Calculated properties

Compound & Symmetry & System & Theory & Remark & Result \\
\hline
Ti4MoN4 & I4/m & (100) surface, 9.9 Å film & r2SCAN meta-GGA & - & E$_{vac}$ − E$_{F}$ 2.94 eV \\
CuCd$_{6}$InO$_{8}$ & P$\bar{4}$2m, No. 111 & Zn incorporated on the Cd sublattice (site 3 of 3), 1/12 substitution & r2SCAN+D4 & - & substitution energy E$_{sub}$ -0.96 eV \\
NbPt$_{4}$Pd$_{2}$ & C2/m, No. 12 & (100) face, 8.7 Å thick film & HSE06 hybrid DFT & - & DOS near E$_{F}$ (about ±0.2 eV) 0.514 states/eV per atom \\
Ge$_{3}$N$_{4}$ & - & (0001) film, thickness: approx. 8 Å & MS2 & - & ionization energy 6.12 eV \\
Zr$_{3}$Pt$_{2}$Ni & P2$_{1}$/m, No. 11 & - & r2SCAN meta-GGA & - & V/N 18.3 Å3/atom \\
FeNi$_{5}$Pt & Imm2, No. 44 & - & EAM (force field) & - & Hill shear modulus 66.74 GPa; Young's modulus (Voigt–Reuss–Hill average) 178.3 GPa; highest Γ-point phonon frequency of the simulation cell 301.9 cm-1; mixing enthalpy with respect to Immm FeNi$_{6}$ and Immm FePt$_{6}$ -64.47 meV/atom; ν (Hill average) 0.336; longitudinal wave velocity of the polycrystalline aggregate 4.868 km s⁻¹ \\
Pb$_{2}$SeTe & R3m, No. 160 & Sb incorporated on the Se sublattice, 1/7 substitution & SCAN & doubtful: it includes the strain energy of another functional's geometry & substitution energy E$_{sub}$ 1.75 eV \\
Nb5Mo4 & I4/mmm & (101) surface, 12.1 Å film & DFT (PBEsol) & - & E$_{vac}$ − E$_{F}$ 3.88 eV \\
KGaPo2 & I4/mcm & (101) surface, 11.0 Å film & HSE06 hybrid DFT & - & mean NN distance 2.904 Å; distance between the top and bottom atomic planes of the slab 9.837 Å; shortest interatomic distance 2.554 Å \\
TaGeTe$_{4}$ & - & sheet & HISS & - & DOS near E$_{F}$ (about ±0.4 eV) 0.300 states/eV per atom \\
Cu$_{2}$RhSe$_{4}$ & P2/m, No. 10 & - & HSE06 hybrid DFT & doubtful: it includes the strain energy of another functional's geometry & formation energy -0.35 eV per atom \\
Hf$_{2}$ZrNi & P4/mmm, No. 123 & (110) face, 4.5 Å thick film & WC & - & DOS near E$_{F}$ (about ±0.2 eV) 1.100 states/eV per atom \\
Ti$_{3}$Co$_{5}$B$_{2}$ & P4/mbm, No. 127 & - & HSE06 hybrid DFT & - & DOS near E$_{F}$ (about ±0.4 eV) 0.299 states/eV per atom \\
RhSn2 & I4/mcm & Sc substituting for Sn, 1 in 16 & DFT-LDA & - & DOS near E$_{F}$ (about ±0.4 eV) 0.409 states/eV per atom \\
CaTlBr$_{3}$ & P2$_{1}$/m, No. 11 & - & r2SCAN+rVV10 & - & unit-cell edge length a 8.675 Å; unit cell dimension b 4.279 Å; cell length c 9.079 Å; ρ 4.795 g/cm3; mean NN distance 2.917 Å; conventional unit-cell parameter β 95.75 ° \\
Sr$_{2}$RuGaN & P4/mmm, No. 123 & neutral missing N atom, simulation box of 30 atoms & r2SCAN meta-GGA & - & mean radial displacement of the defect's first coordination shell (positive outward) 0.087 Å; max. displacement of host atoms 0.087 Å \\